First-principles data

| formula | symmetry | system | method | remark | result | measured |
|---|---|---|---|---|---|---|
| monoclinic CrCa2SbO6 | P2_1/m, monoclinic | - | r²SCAN+U | - | r.m.s. amplitude of vibration of antimony parallel to the a axis at 298 K 0.050 angstrom; rms displacement u_rms of Sb along [010] at T = 298 K 0.049 angstrom; root mean square atomic displacement (Sb, ∥ c, 298 K) 0.049 angstrom; r.m.s. amplitude of vibration of oxygen parallel to the a axis at 298 K 0.076 angstrom; rms displacement u_rms of O along [010] at T = 298 K 0.079 angstrom; root mean square atomic displacement (O, ∥ c, 298 K) 0.077 angstrom | - |
| rhombohedral BaLiB9O15 | R3c, rhombohedral | - | hybrid DFT (HSE06) | - | electronic part of the relative permittivity (εel) 2.35; refr. index 1.53; Δn 0.017; below-gap reflectance 0.044; electronic contribution to the polarizability 22.1 Å³ per formula unit | - |
| orthorhombic Sr2BaAs4 | Fdd2, orthorhombic | at 300 kelvin | r²SCAN+rVV10 | - | lattice thermal conductivity (kL) 1.4 W/m-K; κL (isotopically pure) 1.4 W/m-K; lattice thermal conductivity κL for 100 nm grains 0.99 W/m-K; lattice thermal diffusivity αL 1.0 mm²/s; isochoric heat capacity per unit volume 1.35 MJ/(m³ K); heat-capacity-weighted mean anharmonic linewidth relative to frequency (%) 1.8 | - |
| monoclinic Mo2KO2Cl7 | C2/c, monoclinic | - | r²SCAN+U+rVV10 and HSE06 | - | ν of the strongest IR band 1030 cm^-1; IR intensity of the most intense mode 625 km/mol; sum of infrared (IR) band intensities 2202 km/mol; maximum polar-mode LO frequency ωLO 1048 cm^-1 | - |
| triclinic Co4Sr3BaO12 | P1, triclinic | - | r²SCAN+U | - | mean on-site force constant Φii of Ba 112 N/m; mean on-site force constant Φii of Sr 80 N/m; mean on-site force constant Φii of Co 545 N/m; mean on-site force constant Φii of O 193 N/m | - |
| rhombohedral ordered MgTe0.75Se0.25 | R3m, rhombohedral | hole carriers | HSE06 with spin–orbit coupling | - | absolute Seebeck coefficient S(T = 900 K) at doping level N = 1e+18 cm⁻³ 623 uV/K; absolute Seebeck coefficient S(T = 900 K) at doping level N = 1e+19 cm⁻³ 426 uV/K; absolute Seebeck coefficient S(T = 900 K) at doping level N = 1e+20 cm⁻³ 243 uV/K; absolute Seebeck coefficient S(T = 900 K) at doping level N = 1e+21 cm⁻³ 120 uV/K | - |
| CdZnO2 | Cmc21 | - | DFT (r2SCAN) | - | square of the largest thickness-shear coupling factor k 14.5 %; maximum effective transverse piezoelectric coefficient e31,f 1.29 C/m²; largest energy harvesting figure of merit e31,f²/ε 14.1 GPa | - |
| trigonal Ti3FeS6 | P-31c, trigonal | - | DFT (r2SCAN) | - | magnetic moment 0.0 Bohr magnetons per atom | Ti3FeS6 (phase not stated): saturation moment per atom = 0.21 μB (saturation moment, per intercalated metal atom) |
| orthorhombic TmCsSiS4 | P2_12_12_1, orthorhombic | - | DFT (r2SCAN) | signs depend on the cell's orientation | NLO coefficient d14 -0.68 pm/V | - |
| α-YDS | - | - | hybrid DFT (HSE06) | - | electronic part of the relative permittivity (εel) 3.17; refr. index 1.78; Δn 0.032; below-gap reflectance 0.079; electronic contribution to the polarizability 13.2 Å³ per formula unit | Y2Si2O7 (phase not stated): refractive index = 1.744 (at 589 nm, greatest principal value) |
| Li(H2SeO3)(HSeO3) | Pc | holes | r²SCAN with spin–orbit coupling | - | absolute Seebeck coefficient S(T = 300 K) at doping level N = 1e+18 cm⁻³ 640 uV/K; absolute Seebeck coefficient S(T = 300 K) at doping level N = 1e+19 cm⁻³ 442 uV/K; absolute Seebeck coefficient S(T = 300 K) at doping level N = 1e+20 cm⁻³ 251 uV/K; absolute Seebeck coefficient S(T = 300 K) at doping level N = 1e+21 cm⁻³ 100 uV/K | - |
| orthorhombic magnesium silicon phosphide (MgSiP2) | Pna2_1, orthorhombic | mobile electrons | HSE06 with spin–orbit coupling | - | (PF/τ)_max (300 K) 29 ×10¹⁰ W/(m K² s); (PF/τ)_max (600 K) 61 ×10¹⁰ W/(m K² s); (PF/τ)_max (900 K) 80 ×10¹⁰ W/(m K² s) | - |